Simulation summary

reaction Ir(cyclo[CH2CHCHCHCHCH])(MeCp)* → Ir(MeCp)* + cyclo[CH2CHCHCHCHCH]* on Ir(111); harmonic transition-state theory on rev-vdW-DF2 (remark: this method missed its lab check on barriers; the barrier may be far too high, as the path may not begin at the reactant's lowest pose); decadic logarithm of the forward rate coefficient in s⁻¹ at 200 °C 6.1; decadic logarithm of the forward rate coefficient in s⁻¹ at 300 °C 7.5; decadic logarithm of the forward rate coefficient in s⁻¹ at 400 °C 8.5; log10(k_rev/s⁻¹) at 300 °C, per site at unit coverages -1.1
the reaction AlBrCl* → AlBr* + Cl* on Al-terminated Al3Ta(110); harmonic transition-state theory on optB88-vdW//rev-vdW-DF2 (remark: the same calculation in rev-vdW-DF2 missed its lab check on barriers); decadic logarithm of the forward rate coefficient in s⁻¹ at 200 °C 7.2; decadic logarithm of the forward rate coefficient in s⁻¹ at 300 °C 8.1; decadic logarithm of the forward rate coefficient in s⁻¹ at 400 °C 8.8
Al–I bond cleavage in Al(CH₃CH(CH₂)CH₃)I2* yielding Al(CH₃CH(CH₂)CH₃)I* and I* on the Al/Sc termination of Al₃Sc(111); harmonic transition-state theory on r²SCAN+rVV10//rev-vdW-DF2 (remark: the same calculation in rev-vdW-DF2 missed its lab check on barriers); decadic logarithm of the forward rate coefficient in s⁻¹ at 200 °C 11.1; decadic logarithm of the forward rate coefficient in s⁻¹ at 300 °C 11.3; decadic logarithm of the forward rate coefficient in s⁻¹ at 400 °C 11.4; log10(k_rev/s⁻¹) at 300 °C, per site at unit coverages 9.7; log10 γ at 300 °C, γ = reaction probability per gas-surface collision 0.0
the reaction Ru(CH3)(Cp)* → Ru(Cp)* + CH3* on Ru(0001); harmonic transition-state theory on rev-vdW-DF2 (remark: this method missed its lab check on barriers; no saddle, as the path falls straight to the products); decadic logarithm of the forward rate coefficient in s⁻¹ at 200 °C 8.1; decadic logarithm of the forward rate coefficient in s⁻¹ at 300 °C 8.8; decadic logarithm of the forward rate coefficient in s⁻¹ at 400 °C 9.2; log10(k_rev/s⁻¹) at 300 °C, per site at unit coverages 4.7
the reaction Mo(N(CH3)2)2(NH3)* → Mo(N(CH3)2)2(NH2)* + H* on Mo/N-terminated β-Mo2N(001); harmonic transition-state theory on rev-vdW-DF2 (remark: this method missed its lab check on barriers; the barrier may be too low, as DFT didn't follow the whole path); decadic logarithm of the forward rate coefficient in s⁻¹ at 200 °C 5.4; decadic logarithm of the forward rate coefficient in s⁻¹ at 300 °C 6.6; decadic logarithm of the forward rate coefficient in s⁻¹ at 400 °C 7.4; log10(k_rev/s⁻¹) at 300 °C, per site at unit coverages 2.5
the reaction Al(CH3CH(CH2)CH3)2Br* → Al(CH3CH(CH2)CH3)Br* + CH3CH(CH2)CH3* on Al-terminated γ-TiAl(110); harmonic transition-state theory on optB88-vdW//rev-vdW-DF2 (remark: the same calculation in rev-vdW-DF2 missed its lab check on barriers); decadic logarithm of the forward rate coefficient in s⁻¹ at 200 °C 12.2; decadic logarithm of the forward rate coefficient in s⁻¹ at 300 °C 12.3; decadic logarithm of the forward rate coefficient in s⁻¹ at 400 °C 12.4; log10(k_rev/s⁻¹) at 300 °C, per site at unit coverages 10.0; log10 γ at 300 °C, γ = reaction probability per gas-surface collision 0.0
the reaction SiH3* → SiH2* + H* on Si-terminated C54-TiSi2(111); harmonic transition-state theory on optB88-vdW//rev-vdW-DF2 (remark: the same calculation in rev-vdW-DF2 missed its lab check on barriers); decadic logarithm of the forward rate coefficient in s⁻¹ at 200 °C 10.7; decadic logarithm of the forward rate coefficient in s⁻¹ at 300 °C 11.0; decadic logarithm of the forward rate coefficient in s⁻¹ at 400 °C 11.3; log10(k_rev/s⁻¹) at 300 °C, per site at unit coverages 9.5
dissociation of adsorbed PF into adsorbed F and P on Ni/Si-terminated NiSi(111); harmonic transition-state theory on rev-vdW-DF2 (remark: this method missed its lab check on barriers); decadic logarithm of the forward rate coefficient in s⁻¹ at 200 °C 8.1; decadic logarithm of the forward rate coefficient in s⁻¹ at 300 °C 8.9; decadic logarithm of the forward rate coefficient in s⁻¹ at 400 °C 9.4; log10(k_rev/s⁻¹) at 300 °C, per site at unit coverages -6.0
O-transfer step from adsorbed MoOF₄ to the Mo(110) surface, MoOF₄* → MoF₄* + O*; harmonic transition-state theory on optB88-vdW//rev-vdW-DF2 (remark: the same calculation in rev-vdW-DF2 missed its lab check on barriers; the barrier may be too low, as DFT didn't follow the whole path; it probably has a faster way to split); decadic logarithm of the forward rate coefficient in s⁻¹ at 200 °C 11.5; decadic logarithm of the forward rate coefficient in s⁻¹ at 300 °C 11.7; decadic logarithm of the forward rate coefficient in s⁻¹ at 400 °C 11.8; log10(k_rev/s⁻¹) at 300 °C, per site at unit coverages 3.2; log10 γ at 300 °C, γ = reaction probability per gas-surface collision 0.0
reaction W(Cp)* → W(cyclo[CCHCHCHCH])* + H* on W(110); harmonic transition-state theory on RPBE//rev-vdW-DF2; decadic logarithm of the forward rate coefficient in s⁻¹ at 200 °C 4.0; decadic logarithm of the forward rate coefficient in s⁻¹ at 300 °C 5.5; decadic logarithm of the forward rate coefficient in s⁻¹ at 400 °C 6.5; log10(k_rev/s⁻¹) at 300 °C, per site at unit coverages 7.5
C₂H₄_ads → CH₂CH_ads + H_ads on silicon-terminated Mo₃Si(110); harmonic transition-state theory on optB88-vdW//rev-vdW-DF2 (remark: the same calculation in rev-vdW-DF2 missed its lab check on barriers); decadic logarithm of the forward rate coefficient in s⁻¹ at 200 °C 5.9; decadic logarithm of the forward rate coefficient in s⁻¹ at 300 °C 7.0; decadic logarithm of the forward rate coefficient in s⁻¹ at 400 °C 7.8; log10(k_rev/s⁻¹) at 300 °C, per site at unit coverages 8.4; log10 γ at 300 °C, γ = reaction probability per gas-surface collision -3.3
splitting of adsorbed cyclo[CH(SiCl₃)CHCHCHCH] into surface-bound Cp and SiCl₃ fragments on the RhSi(011) slab terminated by silicon (MnP-type phase, cell edges b < a < c); harmonic transition-state theory on r²SCAN+rVV10//rev-vdW-DF2 (remark: the same calculation in rev-vdW-DF2 missed its lab check on barriers); decadic logarithm of the forward rate coefficient in s⁻¹ at 200 °C -5.8; decadic logarithm of the forward rate coefficient in s⁻¹ at 300 °C -2.2; decadic logarithm of the forward rate coefficient in s⁻¹ at 400 °C 0.3; log10(k_rev/s⁻¹) at 300 °C, per site at unit coverages -6.4; log10 γ at 300 °C, γ = reaction probability per gas-surface collision -4.9
surface reaction SiBr₃I(a) → SiBr₃(a) + I(a) on the Si termination of TiSi(210) (unit cell axes b < c < a); harmonic transition-state theory on optB88-vdW//rev-vdW-DF2 (remark: the same calculation in rev-vdW-DF2 missed its lab check on barriers; it probably has a faster way to split; DFT didn't follow the whole path); decadic logarithm of the forward rate coefficient in s⁻¹ at 200 °C 11.4; decadic logarithm of the forward rate coefficient in s⁻¹ at 300 °C 11.6; decadic logarithm of the forward rate coefficient in s⁻¹ at 400 °C 11.8; log10(k_rev/s⁻¹) at 300 °C, per site at unit coverages -5.4; log10 γ at 300 °C, γ = reaction probability per gas-surface collision 0.0
reaction cyclo[C(CHCH2)CCHCHCH]* → cyclo[C(CH)CCHCHCH]* + CH2* on Si-terminated IrSi(011) (axes b < a < c); harmonic transition-state theory on r²SCAN+rVV10//rev-vdW-DF2 (remark: the same calculation in rev-vdW-DF2 missed its lab check on barriers); decadic logarithm of the forward rate coefficient in s⁻¹ at 200 °C -1.7; decadic logarithm of the forward rate coefficient in s⁻¹ at 300 °C 1.0; decadic logarithm of the forward rate coefficient in s⁻¹ at 400 °C 2.9; log10(k_rev/s⁻¹) at 300 °C, per site at unit coverages 2.6
H loss from CH₃NH* to give CH₃N* and H* on the N-terminated (101̄1) facet of epsilon-TaN; harmonic transition-state theory on RPBE//rev-vdW-DF2; decadic logarithm of the forward rate coefficient in s⁻¹ at 200 °C 5.0; decadic logarithm of the forward rate coefficient in s⁻¹ at 300 °C 6.5; decadic logarithm of the forward rate coefficient in s⁻¹ at 400 °C 7.5; log10(k_rev/s⁻¹) at 300 °C, per site at unit coverages -0.1
the reaction Co(CH2CHCH2)* + O* → Co(CH2CHCH)* + OH* on Co(0001); harmonic transition-state theory on optB88-vdW//rev-vdW-DF2 (remark: the same calculation in rev-vdW-DF2 missed its lab check on barriers); log10 of the forward rate constant in s⁻¹ at 200 °C, per site at unit coverages 1.3; log10 of the forward rate constant in s⁻¹ at 300 °C, per site at unit coverages 3.4; log10 of the forward rate constant in s⁻¹ at 400 °C, per site at unit coverages 4.9; log10(k_rev/s⁻¹) at 300 °C, per site at unit coverages 5.7
SiHI₂* → SiHI* + I* on the Si-terminated (101̄1) surface of hexagonal MoSi₂; harmonic transition-state theory on r²SCAN+rVV10//rev-vdW-DF2 (remark: the same calculation in rev-vdW-DF2 missed its lab check on barriers; the surface itself rearranges; an adsorbate has partly split); decadic logarithm of the forward rate coefficient in s⁻¹ at 200 °C 10.7; decadic logarithm of the forward rate coefficient in s⁻¹ at 300 °C 11.0; decadic logarithm of the forward rate coefficient in s⁻¹ at 400 °C 11.3
TaBr₄_ads → TaBr₃_ads + Br_ads on silicon-terminated TaSi₂(101̄2); harmonic transition-state theory on r²SCAN+rVV10//rev-vdW-DF2 (remark: the same calculation in rev-vdW-DF2 missed its lab check on barriers); decadic logarithm of the forward rate coefficient in s⁻¹ at 200 °C 12.0; decadic logarithm of the forward rate coefficient in s⁻¹ at 300 °C 12.1; decadic logarithm of the forward rate coefficient in s⁻¹ at 400 °C 12.1
H-elimination step cyclo[CCCH₂CH₂CHCHCHCH₂]* → cyclo[CCCH₂CH₂CCHCHCH₂]* + H* on an Rh(211) slab; harmonic transition-state theory on RPBE//rev-vdW-DF2; decadic logarithm of the forward rate coefficient in s⁻¹ at 200 °C 2.1; decadic logarithm of the forward rate coefficient in s⁻¹ at 300 °C 4.0; decadic logarithm of the forward rate coefficient in s⁻¹ at 400 °C 5.4; log10(k_rev/s⁻¹) at 300 °C, per site at unit coverages 8.0
AlH(CH₃)₂I* → Al(CH₃)₂I* + H* on the Al-terminated θ-CuAl₂(001) surface; harmonic transition-state theory on optB88-vdW//rev-vdW-DF2 (remark: the same calculation in rev-vdW-DF2 missed its lab check on barriers); decadic logarithm of the forward rate coefficient in s⁻¹ at 200 °C 8.3; decadic logarithm of the forward rate coefficient in s⁻¹ at 300 °C 9.0; decadic logarithm of the forward rate coefficient in s⁻¹ at 400 °C 9.5; log10(k_rev/s⁻¹) at 300 °C, per site at unit coverages 10.4
the reaction NbCp(CO)2* → NbCp(CO)* + CO* on Si-terminated NbSi2(10-12); harmonic transition-state theory on rev-vdW-DF2 (remark: this method missed its lab check on barriers; the surface itself rearranges); decadic logarithm of the forward rate coefficient in s⁻¹ at 200 °C 9.1; decadic logarithm of the forward rate coefficient in s⁻¹ at 300 °C 9.8; decadic logarithm of the forward rate coefficient in s⁻¹ at 400 °C 10.2; log10(k_rev/s⁻¹) at 300 °C, per site at unit coverages 4.4
Al(CH₂CHCH₂)I₂(ads) → AlI₂(ads) + CH₂CHCH₂(ads) on mixed-terminated (Al/Ir) IrAl(110); harmonic transition-state theory on r²SCAN+rVV10//rev-vdW-DF2 (remark: the same calculation in rev-vdW-DF2 missed its lab check on barriers); decadic logarithm of the forward rate coefficient in s⁻¹ at 200 °C 1.2; decadic logarithm of the forward rate coefficient in s⁻¹ at 300 °C 3.4; decadic logarithm of the forward rate coefficient in s⁻¹ at 400 °C 4.9; log10(k_rev/s⁻¹) at 300 °C, per site at unit coverages 3.7; log10 γ at 300 °C, γ = reaction probability per gas-surface collision 0.0
CH₃NCCH₂_ads → CH₂CNCH₂_ads + H_ads on silicon-terminated NiSi₂(111); harmonic transition-state theory on rev-vdW-DF2 (remark: this method missed its lab check on barriers); decadic logarithm of the forward rate coefficient in s⁻¹ at 200 °C 1.7; decadic logarithm of the forward rate coefficient in s⁻¹ at 300 °C 3.6; decadic logarithm of the forward rate coefficient in s⁻¹ at 400 °C 4.9; log10(k_rev/s⁻¹) at 300 °C, per site at unit coverages 9.1; log10 γ at 300 °C, γ = reaction probability per gas-surface collision 0.0
decomposition of chemisorbed or physisorbed CH₃NH to surface-bound CH₂NH and H on Co/Si-terminated CoSi(100); harmonic transition-state theory on rev-vdW-DF2 (remark: this method missed its lab check on barriers); decadic logarithm of the forward rate coefficient in s⁻¹ at 200 °C 4.8; decadic logarithm of the forward rate coefficient in s⁻¹ at 300 °C 6.2; decadic logarithm of the forward rate coefficient in s⁻¹ at 400 °C 7.1; log10(k_rev/s⁻¹) at 300 °C, per site at unit coverages 8.5